DFT results

GdRh₂In [I4/mmm]; PBEsol; density of states within about 0.4 eV of the Fermi level 0.459 states/eV per atom; spin polarisation near the Fermi level 1.97 %; highest zone-centre vibration of the computed cell 173.8 cm⁻¹; largest spin moment on one atom 6.975 μB
Zr3TiSe2Te6 [P2/m], +2% biaxial strain in the (001) plane; HSE06+D3(BJ); density of states within about 0.4 eV of the Fermi level 0.208 states/eV per atom; energy relative to the unstrained cell 5.797 meV/atom; mean in-plane stress, positive in tension 1.715 GPa